| crystal | symmetry | system | functional | remark | result |
|---|---|---|---|---|---|
| hydroxylated monoclinic ZrO2(-111), with 4.5 bridging OH per nm² | - | N atom (bonded to C and N, and to Zr of the surface) of intact adsorbed 1,2,4-triazole, coverage 0.75 per nm² | PBEsol ΔSCF on r²SCAN+rVV10 geometries | its lab check passed, but had no case like this | core-level N 1s binding energy (from the vacuum level of the adsorbate-free surface, calibrated to one measured line) 405.16 eV |
| gaseous MoH2Cl2 | - | name: dichlorodihydridomolybdenum | binary-encounter-Bethe (BEB) theory on G0W0 levels//ωB97X-D3(BJ) | not checked against measurements | electron-impact ionization rate coefficient (Maxwellian electrons, kT = 2 eV) 3e-16 m³/s; electron-impact ionization rate coefficient (Maxwellian electrons, kT = 3 eV) 2.7e-15 m³/s; electron-impact ionization rate coefficient (Maxwellian electrons, kT = 5 eV) 1.8e-14 m³/s; electron-impact ionization rate coefficient (Maxwellian electrons, kT = 10 eV) 9.5e-14 m³/s |
| SiH2SiH2 on a ScSi(010) surface terminated by both Sc and Si atoms (indexed with c < a < b) | - | - | RPBE//rev-vdW-DF2 | the same calculation in rev-vdW-DF2 missed its lab check | formation energy (against SiH4(g) and H2(g)) -0.94 eV |
| cubic rhodium aluminide | Pm-3m | Ag_{Al}, chemical-potential range limited by precipitation of the pure elements or by vacancies forming spontaneously, without other compounds as competing phases | PBEsol on r²SCAN geometries | not checked against measurements | solution energy (Rh-rich, Ag from bulk Ag) 0.07 eV; solution energy (Al-rich, Ag from bulk Ag) 2.01 eV |
| Σ = 3 (111)/[1-10] symmetric tilt boundary in CsCl-structured RuAl | - | 28-site bicrystal supercell, smallest width 4.2 Å, 12 Å between boundaries, stretched along the boundary normal at 0 K with lateral dimensions fixed, 450 eV energy cutoff | r2SCAN | - | mean lateral stress (at the highest normal stress, tension positive) 14.0 GPa; shear stress on the boundary plane (at the highest normal stress) 0.0 GPa |
| amorphous mixed oxide of indium, gallium and zinc in the atomic proportions 4:1:1 | - | In atom (bonded to 5 O; to 4 O without the defect; 3.33 Å from the defect) at an O vacancy (charge +2; the missing O was bonded to 4 In; nearest metals In at 2.0 Å, In at 2.3 Å, In at 2.5 Å, In at 2.6 Å and In at 3.1 Å) | LAK on r²SCAN geometries | such values missed their lab check, which had only other elements; a learned potential made the glass; includes a lasting rearrangement of the glass | quadrupole coupling C_Q of ¹¹⁵In -168 MHz |
| HfO2 (amorphous, 6.7 surface F per nm²) | - | surface O atom (bonded to O and 3 Hf; 4.7 Å below the adsorbate-free surface's top heavy atom; one of 2 alike) beside reacted F2 (split into 2 × F (on Hf)), adsorption density 0.84 nm⁻² | r²SCAN ΔSCF on r²SCAN+rVV10 geometries | its lab check passed, but had no case like this; one small patch, and a learned potential made the glass; the surface is metastable, as it has a lower form; other products may be lower | initial-state part of the O 1s shift (relative to the substrate's own line) 2.35 eV |
| AlP (space group F-43m) doped with 3.8×10²⁰ cm⁻³ O occupying 1.56% of the P sublattice | - | regular array of uncharged dopant atoms, r2SCAN-optimized cell of the undoped host, site point group 3m, spin-orbit effects omitted | LAK on r²SCAN geometries | not checked against measurements; other states lie between the host-like edges | calculated change in the band gap on doping (between the host-like band edges) 0.012 eV |
| fragmentation of adsorbed SiH3Cl into adsorbed SiH2Cl and one hydrogen adatom on the Si-terminated (111) face of C54 TiSi2 precovered with bromine at an areal density of 8.8 atoms/nm² | - | A = 1.36 nm² | harmonic transition-state theory on RPBE//rev-vdW-DF2 | the surface itself rearranges; the layer rearranges into a lower form than its reference; the layer has a lower arrangement that the search missed; the barrier may be too high, as the path starts above the reactants' lowest state; counts from the reactant's rearranged layer; the top may be too high, as its layer is in a higher form than the reactant's; the search may have missed a lower arrangement of the layer; may include a further rebuilding of the surface; the layer is metastable; the reactant is unbound in this method, so this means little | log10 of the forward rate constant in s⁻¹ (200 °C) -17.6; log10 of the forward rate constant in s⁻¹ (300 °C) -12.6; log10 of the forward rate constant in s⁻¹ (400 °C) -9.0 |
| single Mo adatom at a type-A step edge (square microfacet) of Re(0001) | - | - | transition-state theory on PBEsol with r²SCAN+rVV10's prefactor | the same calculation in r2SCAN+rVV10 missed its lab check on barriers | rate per path of hopping along the step's foot (25 °C) 0.19 s⁻¹; rate per path of hopping along the step's foot (100 °C) 85 s⁻¹; rate per path of hopping along the step's foot (250 °C) 90000 s⁻¹; rate per path of hopping along the step's foot (400 °C) 4.3e+06 s⁻¹ |
| reaction Ni(iPr-amd)2* → Ni(iPr-amd)* + iPr-amd* on Al/Ni-terminated NiAl(110) precovered with 8.5 H per nm² | - | 1.64 nm² cell, iPr-amd: N,N'-diisopropylacetamidinate | rev-vdW-DF2 | this method missed its lab check on clean surfaces' barriers; the barrier may be far too high, as the path may not begin at the reactant's lowest pose; the surface itself rearranges; any barrier to entering the layer is left out; DFT didn't follow the whole path | energy of the transition state relative to the gas-phase reactant -1.00 eV |
| amorphous mixed oxide of indium, gallium and zinc in the atomic proportions 1:2:1 | - | O atom (bonded to 1 In, 2 Ga and 1 Zn; 2.82 Å from the defect) at interstitial H (charge -1; as H on metal; nearest metals Zn at 1.6 Å, Zn at 1.8 Å, Zn at 2.9 Å, In at 3.3 Å and Ga at 3.5 Å) | r2SCAN | such values missed their lab check; a learned potential made the glass; usually not the lowest form at this charge; includes a lasting rearrangement of the glass | quadrupole coupling C_Q of ¹⁷O 3.02 MHz; field-gradient asymmetry η 0.89 |
| cubic platinum dialuminide | Fm-3m | sulfur trapped by the platinum vacancy, S coordination: 8 Al, incl. E_f(V_Pt) vs. elemental Pt, S source: S2 gas | r²SCAN+rVV10 on rescaled r²SCAN geometries | not checked against measurements | solution energy (without zero-point energy) 0.43 eV; solution energy (with zero-point energy from r2SCAN) 0.44 eV |
| antipolar orthorhombic (Pbca) Hf0.5Zr0.5O2 with La on 12.5% of the cation sites and compensating vacancies on 3.12% of the O sites | - | clamped to the polar phase's (001) plane at 0% biaxial strain, in its own lowest orientation, one quasi-random Hf14Zr14La4O62 cell | LDA | not checked against measurements | energy relative to the polar Pca21 film 2.3 meV per formula unit |
| perovskite CaTiO3 with 1 In for Ti and 1 Ta for Ti in 8 formula units | - | lowest arrangement found, stress-free, space group P1 | r²SCAN+rVV10 | not checked against measurements | share of O in the valence band edge 0.87; share of In in the valence band edge 0.08; share of Ti in the conduction band edge 0.84; share of Ta in the conduction band edge 0.11 |
| pristine (1-102) facet of α-Al2O3 | - | etch step *AlF2 + HF(g) → *AlF2-F + H (on 1 O), where F is shared with Al (HF splitting its H-F bond; once the site has reacted with 2 HF), in-plane cell area of 1.22 nm² | r²SCAN+rVV10 | not checked against measurements; a barrierless path may exist; a higher saddle may lie on the way; the saddle covers only a later part of the step | activation barrier (from the start of the path) 0.00 eV; transition-state energy (relative to the separated reactants) -1.95 eV; overall barrier (largest rise from any state to a later one) 0.00 eV |
| Si3Ge (P-4m2) with Bi on 1.04% of the Si sites (3.8×10²⁰ cm⁻³) | - | ordered alloy, periodic array of neutral dopants, site beside 2 Si and 2 Ge, at the undoped r2SCAN lattice, site symmetry mm2, no spin-orbit coupling | TASK on r²SCAN geometries | not checked against measurements; another form is close in energy, and other methods may prefer it | number of free electrons per dopant 1 |
| amorphous silicon oxycarbide with 9% C and no H (modelled as Si42C10O64) | - | reaction Si-O + CH3OH → Si-OCH3 + H-O of one molecule with one Si-O bond, at one 1.67 Å bond picked for a low transition state, with the attacked Si bonded to 4 O, and the leaving O to 2 Si at an angle of 158° to the bond | r²SCAN on r²SCAN+rVV10 geometries | the same calculation in r2SCAN+rVV10 missed its lab check on reaction energies; the glass is a bond-switching model | reaction energy (from the free gas and the empty glass, negative if favourable) -1.03 eV |
| OH-terminated amorphous Ta2O5 (4.7 OH nm⁻²) | - | surface O atom (bonded to 2 Ta, and to Al of the adsorbate; 2.2 Å below the adsorbate-free surface's top heavy atom) beside the adsorbed product of the step O-H* + O-AlMeCl* → (O)2AlCl* + CH4 (earlier: AlMe2Cl monomer binds at O-H and loses Me as CH4), adsorption density 0.79 nm⁻² | PBEsol ΔSCF on r²SCAN+rVV10 geometries | its lab check passed, but had no case like this; one small patch, and a learned potential made the glass; the surface is metastable, as it has a lower form; the product may have lower forms | core-level O 1s binding energy (from the vacuum level of the adsorbate-free surface, calibrated to one measured line) 535.28 eV; core-level O 1s binding-energy shift (relative to the substrate's own line) -0.06 eV |
| amorphous In-Ga-Zn oxide (In:Ga:Zn = 2:3:1) | - | O atom (bonded to 1 In, 2 Ga and 1 Zn; 3.74 Å from the defect) at interstitial H (charge +1; as a hydroxyl; nearest metals Ga at 2.5 Å, In at 2.6 Å, In at 2.6 Å, In at 2.8 Å and Zn at 3.2 Å) | r2SCAN | not checked against measurements; a learned potential made the glass; includes a lasting rearrangement of the glass; without the cell's charged background, about 0.2 eV higher per unit of positive charge; with the core hole its sign may differ | initial-state O 1s binding-energy shift (relative to its element's mean in the defect-free film) 0.04 eV; initial-state O 1s binding-energy shift (relative to the same atom without the defect) 0.07 eV |
| zinc-blende Si0.5Ge0.5 | - | Ir_{Si}, ordered alloy, spin-1/2 defect with charge 0, symmetry close to C_3v | PBEsol on HSE06 geometries | - | net spin on all the Ge atoms 0.41 electrons; net spin on all the Ir atoms 0.16 electrons; net spin on all the Si atoms 0.43 electrons |
| gallium nitride | - | Sn_{Ga}–H_{i}, N↑ − N↓ equivalent to 1 μB at q = +1 and 0 μB at q = 0, higher-lying local minimum at q = +1 | HSE06 | one charge is never the lowest (negative U); from an extrapolated curve; such barriers missed their lab check, and real ones can be far lower | classical capture barrier from the configuration-coordinate curves (electron capture at charge +1) 0.18 eV |
| C diffusion along the Σ5 (210)[001] symmetric tilt grain boundary in fcc Cu | - | - | PBEsol | the same calculation in r2SCAN missed its lab check | energy of the substitutional C above the most stable state of C there 0.34 eV; energy of the interstitial C above the most stable state of C there 0.00 eV |
| hexagonal molybdenum monocarbide | P-6m2 | Ir impurity, chemical-potential range limited by precipitation of the pure elements or by vacancies forming spontaneously, without other compounds as competing phases | PBEsol on r²SCAN geometries | the same calculation in r2SCAN missed its lab check; may not be converged with the cell's size; this route is in doubt | equilibrium activation energy of diffusion by C vacancies, from its most stable site (Mo-rich) 8.68 eV; equilibrium activation energy of diffusion by C vacancies, from its most stable site (C-rich) 10.03 eV |
| α-cristobalite SiO2(101) with 4.9 OCH3 per nm² | - | Ga atom (in C2H6Ga; bonded to 2 C, and to O of the surface) of reacted GaMe3 (split into C2H6Ga (on O) and C2H6 (with CH3 from the slab, with no bond to the surface)), coverage 0.61 per nm² | PBEsol ΔSCF on r²SCAN+rVV10 geometries | its lab check passed, but had no case like this; its calibration, in a metal, may not carry over; other products may be lower | core-level Ga 2p3/2 binding energy (from the vacuum level of the adsorbate-free surface, calibrated to one measured line) 1121.77 eV |
| (CH3)3CNH2(ads) → CH3C(CH2)(CH3)NH2(ads) + H(ads) on acetylacetonate-covered Rh(111) (1.9 ligands/nm²) | - | 1.57 nm² cell, acac: acetylacetonate | optB88-vdW//rev-vdW-DF2 | the same calculation in rev-vdW-DF2 missed its lab check on clean surfaces' barriers | activation barrier from the adsorbed reactant 0.77 eV |
| a-InGaZnO4 (6.9 OH/nm²) | - | band of the Al-O stretch of O bonded to Al, C and Ga (mixed with the skeletal bend at O bonded to Al, C and Ga; one mode per cell) at the reacting site after the step O-AlMe(OiPr)* + H2O → O-Al(OH)(OiPr)* + CH4 (earlier: AlMe2(OiPr) monomer binds at O-H and loses Me as CH4), simulation cell of 1.2 nm² | r²SCAN+rVV10 | one small patch, and a learned potential made the glass; the product may have lower forms | mean length of the stretching bonds 1.837 Å; Cartesian force constant between the bond's two atoms (along the bond) 9.2 eV/Å²; share of the named motion in the band 29 % |
| 4H-silicon carbide | P6_3mc | B_{C}–V_{Si}, at the h site of Si and the k site of C, spin moment 2 μB in charge state -1 and 1 μB in charge state -2 | HISS | the same atoms are lower as another defect; such values missed their lab check | emission width at 0 K (hole capture at charge -2) 0.40 eV |
| wurtzite Al0.75Sc0.25N doped with O (6.25% of anion sites), charge-compensated by cation vacancies (2.08% of cation sites) | - | biaxially strained (-3%) (0001) film, single Al35Sc12N45O3 SQS, coherent polarization reversal through the layered hexagonal phase | r²SCAN+rVV10 | - | spontaneous polarization (half the charge switched along c) 129.1 μC/cm²; mean travel of the anions relative to the cations 1.232 Å; effective charge of an anion over its travel -2.84 e |
| Ti/Co(0001) (single adatom, 1.5% biaxial tensile strain) | - | - | transition-state theory on r²SCAN+rVV10 with RPBE's prefactor | not checked against measurements | rate per path of hopping in the easiest direction (25 °C) 1.9e+10 s⁻¹; rate per path of hopping in the easiest direction (100 °C) 5.2e+10 s⁻¹ |
| β-Si3N4 | P63/m | interstitial Ir, charge 0, spin 1/2, about C1 symmetry, nucleus: Si with 4 N at 1.74 to 1.82 Å and 1 Ir at 2.34 Å, 2.34 Å from the atom with the most spin | PBEsol on HSE06 geometries | - | net spin on the atom (in its Voronoi cell) -0.001 electrons |
| β-gallium oxide | - | V_{Ga}–H_{i}, Ga site with O coordination number 4 and average bond distance 1.84 Å, supercell moment 2 μB for charge 0, 1 μB for charge -1, metastable atomic arrangement for charge 0 | HISS | one charge is never the lowest (negative U); the spin is unsure; the host also self-traps holes; from an extrapolated curve; such barriers missed their lab check, and real ones can be far lower | classical capture barrier from the configuration-coordinate curves (hole capture at charge -1) 0.02 eV |